Ti2NbS2Se4 (space group P3m1) by LDA → density of states within about 0.2 eV of the Fermi level 0.426 states/eV per atom
Al2CuTi (space group R3m) by BLYP → density of states within about 0.2 eV of the Fermi level 0.638 states/eV per atom, mean Fermi velocity 3.072 10⁵ m/s
CuCo (space group P6_3/mmc) by PBE → density of states within about 0.2 eV of the Fermi level 0.922 states/eV per atom, mean Fermi velocity 3.443 10⁵ m/s, spin polarisation near the Fermi level -63.17 %, largest spin moment on one atom 1.568 μB
B2 NiMn (space group Pm-3m) by PBE → density of states within about 0.2 eV of the Fermi level 0.754 states/eV per atom, spin polarisation near the Fermi level -60.35 %, largest spin moment on one atom 3.516 μB
tellurium (space group C2/m) by PBEsol (remark: doubtful: the k-mesh, or the interpolation on it, may be too coarse) → density of states within about 0.2 eV of the Fermi level 0.297 states/eV per atom
W3Ta2N5 (space group Cm), biaxially strained by +3% in the (010) plane, cell otherwise fixed by r2SCAN → density of states within about 0.2 eV of the Fermi level 0.456 states/eV per atom, energy relative to the unstrained cell 50.98 meV/atom, mean in-plane stress, positive in tension 24.40 GPa
Sn2Cu2AgNi3 (space group Pmm2) by MS2 → density of states within about 0.2 eV of the Fermi level 0.567 states/eV per atom
ReMoS4, two-dimensional structure, biaxial strain ε∥ = -0.75% by PBE → density of states within about 0.2 eV of the Fermi level 0.528 states/eV per atom, energy relative to the unstrained cell 1.082 meV/atom, mean in-plane stress, positive in tension -0.798 N/m